Calculated properties

Ge2 H4 O2 S1 Se1 (Pc, no. 7), under 2 GPa pressure by RS-DDH → computed lowest direct band-gap energy E$_{dir}$ 4.410 eV